Calculated properties

- Ru2PtAl3 (P4/mmm): r²SCAN 11 component of the elastic stiffness tensor in Voigt notation 330 GPa, 12 component of the elastic stiffness tensor in Voigt notation 174 GPa, 13 component of the elastic stiffness tensor in Voigt notation 140 GPa, 33 component of the elastic stiffness tensor in Voigt notation 384 GPa, 44 component of the elastic stiffness tensor in Voigt notation 112 GPa, 66 component of the elastic stiffness tensor in Voigt notation 132 GPa
- CaYGaGe (Amm2): r²SCAN magnetisation μ0M 0.030 T, spin polarization P at the Fermi energy 27 %